r2SCAN meta-GGA predicts that ordered Rb2Al0.5In2.5 (I4mm, tetragonal) (remark: doubtful: the cell and its end members may not have kept one structure) has a formation energy referenced to the I4/mmm phases of Rb2In3 and Rb2Al3 of 31.17 meV per atom.